Simulation summary

Within r²SCAN and r²SCAN+rVV10, S4SnZr (space group No. 12) is found to have a maximum polar-mode LO frequency ω_LO of 352 cm^-1. Within r²SCAN and r²SCAN+rVV10, Se5SnSr4 (space group No. 79) is found to have a maximum polar-mode LO frequency ω_LO of 201 cm^-1. Al2F9In (space group No. 150) was studied in r2SCAN, where its maximum polar-mode LO frequency ω_LO equals 759 cm^-1. Within r²SCAN and r²SCAN+rVV10, O4Sn3 (space group No. 14) is found to have a maximum polar-mode LO frequency ω_LO of 684 cm^-1. Li3O4Sb (space group No. 13) was studied in r2SCAN, where its maximum polar-mode LO frequency ω_LO equals 764 cm^-1. Within r2SCAN, SnGe3O8 (space group Immm) is found to have a maximum polar-mode LO frequency ω_LO of 815 cm^-1. HfO8S2 (space group No. 62) was studied in r2SCAN, where its maximum polar-mode LO frequency ω_LO equals 1364 cm^-1. CaAs2O6 (space group P-31m) was studied in r2SCAN, where its maximum polar-mode LO frequency ω_LO equals 786 cm^-1. Within r2SCAN, AlAs2KO7 (space group No. 2) is found to have a maximum polar-mode LO frequency ω_LO of 1000 cm^-1. K2CoF4 (space group C2/m) was studied in r²SCAN+U and HSE06, where its maximum polar-mode LO frequency ω_LO equals 513 cm^-1. LuNbO6Sr2 double perovskite was studied in r2SCAN, where its maximum polar-mode LO frequency ω_LO equals 712 cm^-1. Within r²SCAN and r²SCAN+rVV10, Ba3B2S6 (space group C2/c) is found to have a maximum polar-mode LO frequency ω_LO of 873 cm^-1. Bi2TeSe2 (space group R3m) was studied in r²SCAN and r²SCAN+rVV10, where its maximum polar-mode LO frequency ω_LO equals 171 cm^-1. Within r2SCAN, warwickite-type BGaMgO4 is found to have a maximum polar-mode LO frequency ω_LO of 1499 cm^-1. Within r2SCAN, CrLiO4Rb (space group No. 173) is found to have a maximum polar-mode LO frequency ω_LO of 993 cm^-1. Ag7AlF12 (space group No. 2) was studied in r²SCAN and HSE06, where its maximum polar-mode LO frequency ω_LO equals 598 cm^-1. Within r²SCAN and r²SCAN+rVV10, Rb4OBr2 (space group I4/mmm) is found to have a maximum polar-mode LO frequency ω_LO of 302 cm^-1. Within r2SCAN, FSeY (space group No. 63) is found to have a maximum polar-mode LO frequency ω_LO of 411 cm^-1. Within r2SCAN, Ba3NaO6Sb (space group No. 167) is found to have a maximum polar-mode LO frequency ω_LO of 604 cm^-1. Within r2SCAN, Ca3O6U (space group No. 148) is found to have a maximum polar-mode LO frequency ω_LO of 679 cm^-1. Bi2ScCrO6 (space group P21/c) was studied in r²SCAN+U and HSE06, where its maximum polar-mode LO frequency ω_LO equals 640 cm^-1. Within r²SCAN+U and HSE06, CrMn3O6 (space group No. 148) is found to have a maximum polar-mode LO frequency ω_LO of 712 cm^-1. Within r²SCAN and r²SCAN+rVV10, Ba2OTe (space group No. 129) is found to have a maximum polar-mode LO frequency ω_LO of 433 cm^-1. Within r2SCAN, NaS2 (space group No. 122) is found to have a maximum polar-mode LO frequency ω_LO of 470 cm^-1.